Calculated properties

crystal; symmetry; system; functional; result
monoclinic Ba₄AsSe₂; P2₁/m; V_{As}⁰, 28-site supercell; HSE06; DOS near E_F (about ±0.4 eV) 0.625 states/eV per atom
rhombohedral hafnium niobium tungsten carbide HfNb₃WC₅; R3m; -; HISS; DOS near E_F (about ±0.4 eV) 0.238 states/eV per atom
Rh2AgSe4; I41/amd; -; HSE06; DOS near E_F (about ±0.4 eV) 0.403 states/eV per atom
cubic hafnium zinc nitride Hf₃Zn₃N; Fd-3m; In_{Hf}, sublattice concentration 1/12; HSE06; DOS near E_F (about ±0.4 eV) 0.442 states/eV per atom
MgPtPdAu; Pmmm; -; HSE06; DOS near E_F (about ±0.4 eV) 0.376 states/eV per atom
cubic chromium copper selenide CrCu₃Se₄; P-43m; Fe_{Cr}, sublattice concentration 1/4; PBEsol; "DOS near E_F (about ±0.4 eV) 0.367 states/eV per atom; spin polarisation of the electronic states near the Fermi level 80.73 %; net spin magnetisation per cell 6 Bohr magnetons; largest local spin magnetic moment μ_spin 3.007 Bohr magnetons"
cubic Cu₃AsS₄; P-43m; Be_{Cu}, sublattice concentration 1/12; mBEEF; DOS near E_F (about ±0.4 eV) 0.299 states/eV per atom
LaCu2O4; I41/a; neutral La vacancy, 28-atom cell; PBEsol; "DOS near E_F (about ±0.4 eV) 0.342 states/eV per atom; spin polarisation of the electronic states near the Fermi level 2.82 %; net spin magnetisation per cell 0.268 Bohr magnetons; largest local spin magnetic moment μ_spin 0.029 Bohr magnetons"
cubic MgScNi₄ intermetallic; F-43m; -; r2SCAN+rVV10; DOS near E_F (about ±0.4 eV) 0.785 states/eV per atom
rhombohedral V₂Mo₃ intermetallic; R-3m; v_{Mo}⁰ (next to 4 Mo and 4 V), 35-site supercell; PBEsol; DOS near E_F (about ±0.4 eV) 0.773 states/eV per atom
hexagonal TaMo₃S₆Se₂; P-6m2; I_{Se}, sublattice concentration 1/8; HSE06+D3(BJ); DOS near E_F (about ±0.4 eV) 0.125 states/eV per atom
monoclinic FePtNi₄ intermetallic; P2/m; -; r2SCAN; "DOS near E_F (about ±0.4 eV) 0.803 states/eV per atom; spin polarisation of the electronic states near the Fermi level -65.37 %; G_H 100.3 GPa; isotropic Young's modulus in the Voigt–Reuss–Hill (VRH) scheme 260.7 GPa; largest local spin magnetic moment μ_spin 3.292 Bohr magnetons; ν_VRH 0.300"
tetragonal TiNbGa₆ intermetallic; P4/mmm; Si_{Ga} (next to 8 Ga and 4 Nb), sublattice concentration 1/24; HSE06; DOS near E_F (about ±0.4 eV) 0.186 states/eV per atom
tetragonal magnesium rhodium silicide MgRh₂Si; P4/mmm; -; HSE06; DOS near E_F (about ±0.4 eV) 0.278 states/eV per atom
tetragonal NbPd₆Sn intermetallic; P4/mmm; -; PBEsol; DOS near E_F (about ±0.4 eV) 0.545 states/eV per atom
SrTiPt2Al; I-4m2; Ge substituting for Al, 1 in 5; OFR2; DOS near E_F (about ±0.4 eV) 0.853 states/eV per atom
cubic vanadium chromium germanide V₆CrGe; Pm-3; Hᵢ⁰, 32-site supercell; AM05; DOS near E_F (about ±0.4 eV) 0.918 states/eV per atom
tetragonal niobium oxide Nb₄O₅; P4₂/nmc; -; r2SCAN; DOS near E_F (about ±0.4 eV) 0.293 states/eV per atom
Ti2ZnN; P63/mmc; Ru substituting for Zn, 1 in 8; r2SCAN; DOS near E_F (about ±0.4 eV) 0.572 states/eV per atom
trigonal Ca₂LaGa₆ intermetallic; P-31m; -; EV93; DOS near E_F (about ±0.4 eV) 0.485 states/eV per atom
Y3Cu4Si4; C2/m; Zn substituting for Cu, 1 in 12; HSE06; DOS near E_F (about ±0.4 eV) 0.151 states/eV per atom
orthorhombic titanium zinc oxide Ti₃ZnO; Cmcm; V_{Zn}⁰, 30-site supercell; LDA; DOS near E_F (about ±0.4 eV) 0.816 states/eV per atom
tetragonal silver gallium selenide AgGa₂Se₄; P-42m; In_{Ag}, sublattice concentration 1/4; optB88-vdW; DOS near E_F (about ±0.4 eV) 0.363 states/eV per atom
D022 TaPd₃; I4/mmm; Re_{Pd} (site 1 of 2), sublattice concentration 1/27; HSE06; DOS near E_F (about ±0.4 eV) 0.325 states/eV per atom
monoclinic Pb₃GeSi₄C₄Sn₄; C2; -; r2SCAN; "DOS near E_F (about ±0.4 eV) 0.144 states/eV per atom; ΔH_mix relative to GeSiCSn (I212121) and PbSiCSn (I212121) 28.33 meV atom⁻¹"
hexagonal YRu₃AlSn intermetallic; P-6m2; Cd_{Al}, sublattice concentration 1/6; r2SCAN; DOS near E_F (about ±0.4 eV) 1.091 states/eV per atom
Zr2Ta2MoC5; Imm2; Ge substituting for C (site 2 of 5), 1 in 15; HSE06; DOS near E_F (about ±0.4 eV) 0.213 states/eV per atom
tetragonal lanthanum palladium phosphide LaPd₄P₂; P4₂/mnm; P_{Pd}⁰, 28-site supercell; HSE06; DOS near E_F (about ±0.4 eV) 0.370 states/eV per atom
triclinic scandium zirconium oxide Sc₄ZrO; P-1; Zrᵢ⁰, 36-site supercell; HSE06; DOS near E_F (about ±0.4 eV) 0.711 states/eV per atom
trigonal ScRu₃Sn₂ intermetallic; P-3m1; Sc_{Sn}⁰ (site 1 of 3), 36-site supercell; r2SCAN; DOS near E_F (about ±0.4 eV) 0.507 states/eV per atom
hexagonal Pd₂Au₃AgIn₃ intermetallic; P-62m; -; GAM; DOS near E_F (about ±0.4 eV) 0.338 states/eV per atom
Fe2Pt; Pnma; -; r2SCAN; "DOS near E_F (about ±0.4 eV) 0.638 states/eV per atom; spin polarisation of the electronic states near the Fermi level -60.11 %; largest local spin magnetic moment μ_spin 3.129 Bohr magnetons"